Computed values

compound  space group  case  functional  remark  result
cubic aluminum  Fm-3m, no. 225  substitutional Cu-Cu pair on Al sites, 4.86 Å pair in a 108-site cell, parent sites 4.88 Å apart, 2 host atoms common to both first shells  RPBE on rescaled r2SCAN geometries  the same calculation in r2SCAN missed its lab check on indium's pairs in Cu and Ag; takes r2SCAN's k-mesh correction, which is too large for this functional; may not be converged with the k-mesh  binding energy (positive for attraction) 0.022 eV
one K atom on free-standing pristine monolayer GaS  -  -  HSE06+rVV10 on r2SCAN+rVV10 geometries  the same calculation in r2SCAN+rVV10 missed its lab check  −ΔE<sub>ads</sub> at the most stable site, relative to the free atom 1.22 eV; energy of the transition state for crossing the sheet, with the free atom as zero 2.82 eV
Mg on free-standing divacancy graphene  -  -  HSE06+rVV10 on r2SCAN+rVV10 geometries  the same calculation in r2SCAN+rVV10 missed its lab check  −ΔE<sub>ads</sub> at the most stable site, relative to the free atom 1.72 eV; energy of the transition state for crossing the sheet, with the free atom as zero -0.82 eV; energy of the lowest-energy site referenced to the adatom on the pristine sheet -1.54 eV; saddle-point energy for permeation through the sheet, relative to an adatom on the pristine sheet -0.65 eV
Nb/GaS monolayer with one upper-face S monovacancy (one Nb atom, no substrate)  -  -  rev-vdW-DF2 on r2SCAN+rVV10 geometries  the same calculation in r2SCAN+rVV10 missed its lab check; the atom pulls one of the sheet's from its place  −ΔE<sub>ads</sub> at the most stable site, relative to the free atom 5.73 eV; energy of the transition state for crossing the sheet, with the free atom as zero -3.08 eV; energy of the lowest-energy site referenced to the adatom on the pristine sheet -4.03 eV; saddle-point energy for permeation through the sheet, relative to an adatom on the pristine sheet -1.39 eV
one Mo atom on free-standing monolayer 1H-WS2 with one S vacancy in the upper face  -  -  rev-vdW-DF2 on r2SCAN+rVV10 geometries  the same calculation in r2SCAN+rVV10 missed its lab check  −ΔE<sub>ads</sub> at the most stable site, relative to the free atom 4.08 eV; energy of the transition state for crossing the sheet, with the free atom as zero 0.50 eV; energy of the lowest-energy site referenced to the adatom on the pristine sheet -3.10 eV; saddle-point energy for permeation through the sheet, relative to an adatom on the pristine sheet 1.48 eV
one Cd atom on free-standing pristine hexagonal bilayer SiO2  -  -  RPBE on r2SCAN+rVV10 geometries  the same calculation in r2SCAN+rVV10 missed its lab check  −ΔE<sub>ads</sub> at the most stable site, relative to the free atom -0.15 eV; energy of the transition state for crossing the sheet, with the free atom as zero 2.48 eV
Li on free-standing divacancy graphene  -  -  HSE06+rVV10 on r2SCAN+rVV10 geometries  the same calculation in r2SCAN+rVV10 missed its lab check  −ΔE<sub>ads</sub> at the most stable site, relative to the free atom 2.39 eV; energy of the transition state for crossing the sheet, with the free atom as zero -0.99 eV; energy of the lowest-energy site referenced to the adatom on the pristine sheet -1.07 eV; saddle-point energy for permeation through the sheet, relative to an adatom on the pristine sheet 0.34 eV
cubic iridium  Fm-3m, no. 225  Ti_Ir-N_i pair, 108-atom host supercell  DFT (r2SCAN)  not checked against measurements  E<sub>bind</sub> for the most energetically favourable geometry found (positive if bound) 0.346 eV
Sn/InSe monolayer with one upper-face Se monovacancy (one Sn atom, no substrate)  -  -  rev-vdW-DF2 on r2SCAN+rVV10 geometries  the same calculation in r2SCAN+rVV10 missed its lab check  −ΔE<sub>ads</sub> at the most stable site, relative to the free atom 2.60 eV; energy of the transition state for crossing the sheet, with the free atom as zero -0.62 eV; energy of the lowest-energy site referenced to the adatom on the pristine sheet -1.09 eV; saddle-point energy for permeation through the sheet, relative to an adatom on the pristine sheet 0.89 eV
one Nb atom on free-standing monolayer graphene with a pore from four removed atoms (one C and its three nearest neighbours) edged by 6 atoms each bearing one H  -  -  r2SCAN+rVV10  this method missed its lab check; a lower state that displaces an atom of the sheet isn't counted  −ΔE<sub>ads</sub> at the most stable site, relative to the free atom 2.99 eV; relative energy of the deepest site (zero: Nb atom in its bulk) 3.78 eV; energy of the lowest-energy site referenced to the adatom on the pristine sheet -1.74 eV
isolated Y atom on substrate-free 1H-WS<sub>2</sub> single layer with a same-side S vacancy pair on nearest-neighbour sites of the upper face  -  -  rev-vdW-DF2 on r2SCAN+rVV10 geometries  the same calculation in r2SCAN+rVV10 missed its lab check  −ΔE<sub>ads</sub> at the most stable site, relative to the free atom 5.31 eV; energy of the transition state for crossing the sheet, with the free atom as zero 0.38 eV; energy of the lowest-energy site referenced to the adatom on the pristine sheet -3.38 eV; saddle-point energy for permeation through the sheet, relative to an adatom on the pristine sheet 2.31 eV
cubic copper  Fm-3m, no. 225  substitutional Al-P pair (both on Cu sites), 4.40 Å pair in a 108-site cell, parent sites 4.37 Å apart, 2 host atoms common to both first shells  RPBE on rescaled r2SCAN geometries  the same calculation in r2SCAN missed its lab check on indium's pairs in Cu and Ag; may not be converged with the k-mesh  binding energy (positive for attraction) 0.013 eV
single Ag atom on freestanding pristine monolayer GaS  -  -  r2SCAN+rVV10  this method missed its lab check  −ΔE<sub>ads</sub> at the most stable site, relative to the free atom 0.53 eV; energy of the transition state for crossing the sheet, with the free atom as zero 0.63 eV; relative energy of the deepest site (zero: Ag atom in its bulk) 2.63 eV; energy change on moving one Ag atom from the bulk to the transition state for crossing the sheet 3.79 eV
one Bi atom on free-standing monolayer 1H-WS2 with a vacancy of one W and three of its S neighbours (cut from the upper face)  -  -  r2SCAN+rVV10  this method missed its lab check  −ΔE<sub>ads</sub> at the most stable site, relative to the free atom 2.25 eV; energy of the transition state for crossing the sheet, with the free atom as zero -0.37 eV; relative energy of the deepest site (zero: Bi atom in its bulk) 0.30 eV; energy change on moving one Bi atom from the bulk to the transition state for crossing the sheet 2.18 eV; energy of the lowest-energy site referenced to the adatom on the pristine sheet -1.97 eV; saddle-point energy for permeation through the sheet, relative to an adatom on the pristine sheet -0.09 eV
Re (single atom) / free-standing pristine hexagonal SiO<sub>2</sub> bilayer  -  -  RPBE on r2SCAN+rVV10 geometries  the same calculation in r2SCAN+rVV10 missed its lab check; a second code binds it more weakly  −ΔE<sub>ads</sub> at the most stable site, relative to the free atom -0.13 eV; energy of the transition state for crossing the sheet, with the free atom as zero 2.25 eV
lone chromium atom on a free-standing one-layer 1H-TaS<sub>2</sub> membrane with one missing S atom in the top face  -  -  rev-vdW-DF2  the same calculation in r2SCAN+rVV10 missed its lab check  −ΔE<sub>ads</sub> at the most stable site, relative to the free atom 3.16 eV; energy of the transition state for crossing the sheet, with the free atom as zero -0.90 eV; relative energy of the deepest site (zero: Cr atom in its bulk) 1.17 eV; energy change on moving one Cr atom from the bulk to the transition state for crossing the sheet 3.44 eV; energy of the lowest-energy site referenced to the adatom on the pristine sheet 0.47 eV; saddle-point energy for permeation through the sheet, relative to an adatom on the pristine sheet 2.74 eV
one Ni atom on free-standing pristine graphene, at 6% biaxial tension  -  -  r2SCAN+rVV10  this method missed its lab check  −ΔE<sub>ads</sub> at the most stable site, relative to the free atom 1.90 eV; energy of the transition state for crossing the sheet, with the free atom as zero 0.96 eV; relative energy of the deepest site (zero: Ni atom in its bulk) 2.95 eV; energy change on moving one Ni atom from the bulk to the transition state for crossing the sheet 5.81 eV
one Ir atom on a free-standing octahedral (1T) TiS<sub>2</sub> monolayer missing one S atom from its upper face  -  -  HSE06+rVV10 on r2SCAN+rVV10 geometries  the same calculation in r2SCAN+rVV10 missed its lab check  −ΔE<sub>ads</sub> at the most stable site, relative to the free atom 5.50 eV; energy of the transition state for crossing the sheet, with the free atom as zero -3.96 eV; energy of the lowest-energy site referenced to the adatom on the pristine sheet -0.54 eV; saddle-point energy for permeation through the sheet, relative to an adatom on the pristine sheet 1.00 eV
Ru single atom on a free-standing 1H-MoS<sub>2</sub> monolayer with a single O-for-S substitution in the top S layer  -  -  RPBE on r2SCAN+rVV10 geometries  the same calculation in r2SCAN+rVV10 missed its lab check  −ΔE<sub>ads</sub> at the most stable site, relative to the free atom 2.29 eV; energy of the transition state for crossing the sheet, with the free atom as zero 1.17 eV; energy of the lowest-energy site referenced to the adatom on the pristine sheet -0.03 eV; saddle-point energy for permeation through the sheet, relative to an adatom on the pristine sheet 3.43 eV
single Ti atom on freestanding pristine monolayer InSe  -  -  RPBE on r2SCAN+rVV10 geometries  the same calculation in r2SCAN+rVV10 missed its lab check; a lower state that displaces an atom of the sheet isn't counted  −ΔE<sub>ads</sub> at the most stable site, relative to the free atom 2.40 eV
Ga (single atom) / free-standing 1L h-BN with divacancy  -  -  HSE06+rVV10 on r2SCAN+rVV10 geometries  the same calculation in r2SCAN+rVV10 missed its lab check  −ΔE<sub>ads</sub> at the most stable site, relative to the free atom 6.85 eV; energy of the lowest-energy site referenced to the adatom on the pristine sheet -6.54 eV
lone zirconium atom on a free-standing one-layer 1H-MoS<sub>2</sub> membrane with a small pore of two neighbouring missing S columns  -  -  HSE06+rVV10 on r2SCAN+rVV10 geometries  the same calculation in r2SCAN+rVV10 missed its lab check; a lower state that displaces an atom of the sheet isn't counted  −ΔE<sub>ads</sub> at the most stable site, relative to the free atom 7.41 eV; energy of the lowest-energy site referenced to the adatom on the pristine sheet -4.28 eV
Mo single atom + 21.8° 5/7 tilt GB (B-B bonds) in free-standing h-BN monolayer  -  -  RPBE on r2SCAN+rVV10 geometries  the same calculation in r2SCAN+rVV10 missed its lab check  −ΔE<sub>ads</sub> at the most stable site, relative to the free atom 0.31 eV; energy of the transition state for crossing the sheet, with the free atom as zero 2.35 eV; energy of the lowest-energy site referenced to the adatom on the pristine sheet -0.43 eV; saddle-point energy for permeation through the sheet, relative to an adatom on the pristine sheet 2.22 eV
cubic silver  Fm-3m, no. 225  substitutional In-Rh pair (both on Ag sites), 5.05 Å pair in a 108-site cell, parent sites 5.03 Å apart, 2 host atoms common to both first shells  PBEsol on rescaled r2SCAN geometries  the same calculation in r2SCAN missed its lab check on indium's pairs in Cu and Ag; may not be converged with the k-mesh  binding energy (positive for attraction) 0.006 eV
lone K atom on free-standing graphene with a 4-vacancy cluster comprising one C site and its three adjacent sites  -  -  r2SCAN+rVV10  this method missed its lab check  −ΔE<sub>ads</sub> at the most stable site, relative to the free atom 3.09 eV; energy of the transition state for crossing the sheet, with the free atom as zero 0.00 eV; relative energy of the deepest site (zero: K atom in its bulk) -2.17 eV; energy change on moving one K atom from the bulk to the transition state for crossing the sheet 0.92 eV; energy of the lowest-energy site referenced to the adatom on the pristine sheet -1.64 eV; saddle-point energy for permeation through the sheet, relative to an adatom on the pristine sheet 1.45 eV
single Zn adatom on a free-standing pristine 1H-TaS<sub>2</sub> monolayer  -  -  r2SCAN+rVV10 on rev-vdW-DF2 geometries  this method missed its lab check; noisy, as this method makes the sheet falsely magnetic  −ΔE<sub>ads</sub> at the most stable site, relative to the free atom 0.92 eV; energy of the transition state for crossing the sheet, with the free atom as zero 2.55 eV
one Ti atom on free-standing monolayer 1H-WSe2 with a vacancy of one W and all its six Se neighbours  -  -  RPBE on r2SCAN+rVV10 geometries  the same calculation in r2SCAN+rVV10 missed its lab check; includes a lasting relaxation of the sheet; the empty opening is metastable  −ΔE<sub>ads</sub> at the most stable site, relative to the free atom 6.75 eV; energy of the lowest-energy site referenced to the adatom on the pristine sheet -5.57 eV
isolated Rh atom on suspended defect-free graphene, strained 2% biaxially in tension  -  -  rev-vdW-DF2 on r2SCAN+rVV10 geometries  the same calculation in r2SCAN+rVV10 missed its lab check  −ΔE<sub>ads</sub> at the most stable site, relative to the free atom 1.97 eV; energy of the transition state for crossing the sheet, with the free atom as zero 6.08 eV
lone scandium atom on a free-standing one-layer 1H-TaS<sub>2</sub> membrane with one missing S atom in the top face  -  -  RPBE on rev-vdW-DF2 geometries  the same calculation in r2SCAN+rVV10 missed its lab check; a site away from the opening is lower  −ΔE<sub>ads</sub> at the most stable site, relative to the free atom 4.97 eV; energy of the lowest-energy site referenced to the adatom on the pristine sheet 0.69 eV
Ni adatom on free-standing 1L 1H-MoS<sub>2</sub> with one V_Mo point defect  -  -  HSE06+rVV10 on r2SCAN+rVV10 geometries  the same calculation in r2SCAN+rVV10 missed its lab check  −ΔE<sub>ads</sub> at the most stable site, relative to the free atom 7.20 eV; energy of the transition state for crossing the sheet, with the free atom as zero -7.10 eV; energy of the lowest-energy site referenced to the adatom on the pristine sheet -4.89 eV; saddle-point energy for permeation through the sheet, relative to an adatom on the pristine sheet -4.79 eV
lone Cd atom on a substrate-free pristine 1T-SnS<sub>2</sub> single layer  -  -  HSE06+rVV10 on r2SCAN+rVV10 geometries  the same calculation in r2SCAN+rVV10 missed its lab check  −ΔE<sub>ads</sub> at the most stable site, relative to the free atom 1.31 eV; energy of the transition state for crossing the sheet, with the free atom as zero 2.04 eV
isolated Ag atom on suspended single-layer h-BN containing a V_B, strained 6% biaxially in tension  -  -  r2SCAN+rVV10  this method missed its lab check  −ΔE<sub>ads</sub> at the most stable site, relative to the free atom 4.19 eV; energy of the transition state for crossing the sheet, with the free atom as zero -3.55 eV; relative energy of the deepest site (zero: Ag atom in its bulk) -1.02 eV; energy change on moving one Ag atom from the bulk to the transition state for crossing the sheet -0.38 eV; energy of the lowest-energy site referenced to the adatom on the pristine sheet -3.85 eV; saddle-point energy for permeation through the sheet, relative to an adatom on the pristine sheet -3.21 eV